DFT results

At the rev-vdW-DF2 level, an ordered monolayer of the thiol C11H24OS (R-SH → RS* + ½ H2, R = 11-hydroxyundecyl) on clean Ni(111) single-crystal surface (5.5 molecules/nm², 2 per cell) (remark: this kind of calculation missed its lab check) shows a film thickness from the topmost atom of the uncoated substrate to the topmost atom of the monolayer, ignoring hydrogen of 15.8 Å.

At the rev-vdW-DF2 level, an ordered monolayer of C6H6O (R-OH → RO* + ½ H2, R = phenyl) on clean Cu(100) single-crystal surface (5.26 molecules/nm², 2 per cell) (remark: this kind of calculation missed its lab check) shows a film thickness from the topmost atom of the uncoated substrate to the topmost atom of the monolayer, ignoring hydrogen of 5.4 Å.

At the rev-vdW-DF2 level, an ordered monolayer of the carboxylic acid C8H8O2 (R-COOH → RCOO* + H*, R = benzyl, H* on a surface anion) on bare monoclinic HfO2(001) (3.79 molecules per nm², 2 per cell) (remark: this kind of calculation missed its lab check; includes a rearrangement of the surface) shows a film thickness from the topmost atom of the uncoated substrate to the topmost atom of the monolayer, ignoring hydrogen of 5.5 Å.

According to rev-vdW-DF2, an ordered monolayer of the alcohol C8H18O (R-OH → RO* + ½ H2, R = octyl) on clean Al(111) single-crystal surface (4.84 molecules/nm², 1 per cell) (remark: this kind of calculation missed its lab check) has a film thickness from the topmost atom of the uncoated substrate to the topmost atom of the monolayer, ignoring hydrogen of 9.8 Å.

According to rev-vdW-DF2, an ordered monolayer of the amine C6H7N (R-NH2 → RNH2*, R = phenyl) on bare hexagonal La2O3(0001) (3.74 molecules/nm², 2 per cell) (remark: this kind of calculation missed its lab check) has a film thickness from the topmost atom of the uncoated substrate to the topmost atom of the monolayer, ignoring hydrogen of 5.2 Å.

According to rev-vdW-DF2, an ordered monolayer of the amine C4H11N (R-NH2 → RNH2*, R = butyl) on bare ZrN(100) (3.82 molecules per nm², 2 per cell) (remark: this kind of calculation missed its lab check) has a film thickness from the topmost atom of the uncoated substrate to the topmost atom of the monolayer, ignoring hydrogen of 5.3 Å.

At the rev-vdW-DF2 level, an ordered monolayer of the amine C18H39N (R-NH2 → RNH2*, R = octadecyl) on uncoated AlN(10-10) substrate (4.32 molecules/nm², 2 per cell) (remark: this kind of calculation missed its lab check; protons moved, so the layer isn't quite the equation's product) shows a film thickness from the topmost atom of the uncoated substrate to the topmost atom of the monolayer, ignoring hydrogen of 18.6 Å.

According to rev-vdW-DF2, an ordered monolayer of the carboxylic acid C5H10O2 (R-COOH → RCOO* + ½ H2, R = butyl) on clean Pt(111) single-crystal surface (3.75 molecules/nm², 1 per cell) (remark: this kind of calculation missed its lab check) has a film thickness from the topmost atom of the uncoated substrate to the topmost atom of the monolayer, ignoring hydrogen of 5.2 Å.

At the rev-vdW-DF2 level, an ordered monolayer of the carboxylic acid C8H8O2 (R-COOH → RCOO* + ½ H2, R = benzyl) on clean Ir(111) single-crystal surface (3.93 molecules/nm², 2 per cell) (remark: this kind of calculation missed its lab check) shows a film thickness from the topmost atom of the uncoated substrate to the topmost atom of the monolayer, ignoring hydrogen of 7.0 Å.

At the rev-vdW-DF2 level, an ordered monolayer of the amine C6H7N (R-NH2 → RNH2*, R = phenyl) on bare GaN(10-10) (3.04 molecules per nm², 1 per cell) (remark: this kind of calculation missed its lab check; protons moved, so the layer isn't quite the equation's product) shows a film thickness from the topmost atom of the uncoated substrate to the topmost atom of the monolayer, ignoring hydrogen of 4.2 Å.

At the rev-vdW-DF2 level, an ordered monolayer of the alkyne C8H6 (R-C≡CH → RCC* + ½ H2, R = phenyl) on bare RuAl(110) (3.19 molecules per nm², 2 per cell) (remark: this kind of calculation missed its lab check; r2SCAN+rVV10's magnetism here may be an artefact) shows a film thickness from the topmost atom of the uncoated substrate to the topmost atom of the monolayer, ignoring hydrogen of 5.6 Å.

According to rev-vdW-DF2, an ordered monolayer of the alkyne C14H26 (R-C≡CH → RCC* + ½ H2, R = dodecyl) on bare Ta(110) (3.72 molecules per nm², 2 per cell) (remark: this kind of calculation missed its lab check) has a film thickness from the topmost atom of the uncoated substrate to the topmost atom of the monolayer, ignoring hydrogen of 12.0 Å.

According to rev-vdW-DF2, an ordered monolayer of the alcohol C10H5F17O (R-OH → RO* + H*, R = 1H,1H,2H,2H-perfluorodecyl, H* on a surface anion) on uncoated MgO(100) substrate (3.79 molecules/nm², 2 per cell) (remark: this kind of calculation missed its lab check; protons moved, so the layer isn't quite the equation's product) has a film thickness from the topmost atom of the uncoated substrate to the topmost atom of the monolayer, ignoring hydrogen of 14.5 Å.

At the rev-vdW-DF2 level, an ordered monolayer of the carboxylic acid C19H38O2 (R-COOH → RCOO* + H*, R = octadecyl, H* on a surface anion) on uncoated rutile-phase SnO2(110) (4.66 molecules/nm², 2 per cell) (remark: this kind of calculation missed its lab check; sensitive to the slab's thickness; not every molecule is bonded to the surface; protons moved, so the layer isn't quite the equation's product) shows a film thickness from the topmost atom of the uncoated substrate to the topmost atom of the monolayer, ignoring hydrogen of 20.2 Å.

At the rev-vdW-DF2 level, an ordered monolayer of the amine C8H19N (R-NH2 → RNH2*, R = octyl) on bare Ag(111) (5.56 molecules per nm², 2 per cell) (remark: this kind of calculation missed its lab check; not every molecule is bonded to the surface) shows a film thickness from the topmost atom of the uncoated substrate to the topmost atom of the monolayer, ignoring hydrogen of 12.1 Å.